Simulation summary

At the PBE level, BaMgCd4Sb4 [P2/m] shows a mean distance from the Mg site to its 6 nearest neighbours of 3.201 Å.